* Ag₃Ga₃Hg₂Te₈ (space group P4̄): r²SCAN+rVV10 density 6.49 g/cm³, energy above competing phases 7 meV/atom, cohesive energy 2.77 eV/atom
* F₆Mn₂Sr (space group P3̄1m), (112̄2) surface: r²SCAN+U surface energy 0.54 J/m2
* L12 Pt₃Sn: LDA bulk modulus 246 GPa
* GaNbTi₂ (space group Cmcm), (001) surface, slab: large: r2SCAN adsorption energy of OH by r2SCAN -2.734 eV